Simulation summary

At the LDA level, rocksalt TiN (+0.75% [110] uniaxial strain) (remark: without LO-TO splitting) shows a highest phonon wavenumber at q = 0 (without LO–TO splitting) of 556 1/cm.
According to PBE+D3(BJ), NaAgLi2H8N4 (C2) (+3.6% uniaxial strain along [001]) has a hole eff. mass (directional harmonic avg.) of 1.727 m₀.